- α-cristobalite SiO2(101) surface with 4.9 single silanol groups per nm², band of the O-H stretch of OH bonded to Zr (the 3rd highest in wavenumber of 3 such; one mode per cell) at the reacting site before the step Zr-O-H* + Hf(NMe2)4 → Zr-O-Hf(NMe2)3* + HNMe2 (earlier: ZrCl4 binds at O-H and loses Cl as HCl, then H2O replaces the grafted group's Cl with OH, releasing HCl (three times)), computational cell 1.6 nm² in area: r2SCAN+rVV10 (remark: such values missed their lab check in r2SCAN+rVV10) harmonic wavenumber 3801 cm-1, anharmonic wavenumber (Morse estimate) 3617 cm-1, harmonic wavenumber with D in place of H 2766 cm-1
- (0001) surface of β-Si3N4 bearing 6.0 NH2 and 6.0 NH per square nanometer, band of the Si-N stretch of NH2 bonded to Si (the lower in wavenumber of 2 such; one mode per cell) at the reacting site after the step N-HfCl(NH2)2* + NH3 → N-Hf(NH2)3* + HCl (earlier: HfCl4 binds at N-H and loses Cl as HCl, then NH3 replaces the grafted group's Cl with NH2, releasing HCl (twice)), computational cell 1.5 nm² in area: r2SCAN+rVV10 (remark: such values missed their lab check in r2SCAN+rVV10; the product may have lower forms; less sure, as it couples to atoms that were held) harmonic wavenumber 807 cm-1, harmonic wavenumber with D in place of H 774 cm-1
- amorphous HfO2 with a surface OH density of 6.7 nm⁻², band of the bend of OH bonded to two Hf (the 3rd highest in wavenumber of 5 such; 2 modes per cell) at the reacting site after the step O-H* + O-HfCl3* → (O)2HfCl2* + HCl (earlier: HfCl4 binds at O-H and loses Cl as HCl), computational cell 1.2 nm² in area: rev-vdW-DF2 (remark: such values missed their lab check in r2SCAN+rVV10; one small patch, and a learned potential made the glass; the product may have lower forms) harmonic wavenumber (intensity-weighted mean) 779 cm-1
- clean Ir(111), band of the bend of CH bonded to two C, Ir and Pt (mixed with the bend of CH bonded to two C and Pt; twist of CH2 bonded to C and Ir; the 2nd highest in wavenumber of 5 such; one mode per cell) at the reacting site after the step Pt(MeCp)Me3 → C9H15Pt* + H* (Pt(MeCp)Me3 dissociates at a C-H bond of the ring's methyl), computational cell 1.0 nm² in area: rev-vdW-DF2 (remark: such values missed their lab check in r2SCAN+rVV10; the product may have lower forms) harmonic wavenumber 1197 cm-1